Calculated properties

LDA run on BrCaO (C2/m), two-dimensional (2D) nanosheet, 3 monolayers (remark: doubtful) finished: effective mass of electrons = 0.94 mₑ
HSE06 run on Al2GeO9Ti2 (C2/m), F-for-O substitution (site 1 of 7), 1 of 18 replaced finished: calculated largest eigenvalue gap in the neighborhood of the Fermi level = 2.769 eV, calculated highest occupied to lowest unoccupied eigenvalue gap = 1.396 eV, total spin magnetic moment of the cell = 1 Bohr magnetons, largest single-site spin moment (m_max) = 0.401 Bohr magnetons